Calculated properties

| crystal | case | method | work function φ [eV] |
|---|---|---|---|
| L12 TmAl3(111) surface | 7.2 Å film | DFT-PBEsol | 3.73 |